Computed values

Calculations on FeCoNi2 (P-3m1) with DFT-PBE yield a formation energy of 0.01 eV per atom. Calculations on Cd₅Mg₃O₈ (Pm, #6) with DFT (LDA) yield a formation energy of -1.84 eV per atom. With PBE+U, we obtain for SbVO3F (P21/c) a formation energy of -2.34 eV per atom. Calculations on RuZrSr₂O₆ (I4/m, #87) with r2SCAN+rVV10 (remark: doubtful: it includes the strain energy of another functional's geometry) yield a formation energy of -2.92 eV per atom. With DFT (LDA), we obtain for In₂Lu₃P₅ (C2/m, #12) a formation energy of -0.88 eV per atom. Calculations on Hf2TaGeO8 (Pmm2) with DFT-PBEsol yield a formation energy of -2.83 eV per atom. With PET-MAD-S 1.6 (machine-learned potential), we obtain for ZnCaK₂F₆ (P4/mmm, #123) a formation energy of -3.27 eV per atom. Calculations on Ca₃PCl₃ perovskite with SevenNet-0 (machine-learned potential) yield a formation energy of -2.07 eV per atom. With RPBE, we obtain for Rh₆GeSi (P4/mmm, #123) (remark: doubtful: it includes the strain energy of another functional's geometry) a formation energy of -0.26 eV per atom. With DFT-PBEsol, we obtain for TiSc₂SrO₆ (P4/mmm, #123) a formation energy of -2.63 eV per atom. Calculations on LuCuSSe (I41md) with DFT-r2SCAN yield a formation energy of -1.33 eV per atom. Calculations on Ca3Ag2 (P4/mbm) with DFT-PBE yield a formation energy of -0.30 eV per atom. Calculations on In₂Li₂RbCs₃Cl₁₂ (R3m, #160) with DFT-PBEsol yield a formation energy of -1.71 eV per atom. Calculations on GaCuRbN₂ (P4̄m2, #115) with DFT-PBE yield a formation energy of 0.29 eV per atom. With DFT-PBEsol, we obtain for Sc3InGaN5 (Cm) a formation energy of -1.21 eV per atom. When NiAl (Pm-3m) is measured, the formation enthalpy is -118.4 kJ/mol. With DFT (LDA), we obtain for nickel monoaluminide (R3̄m, #166) a formation energy of -0.44 eV per atom.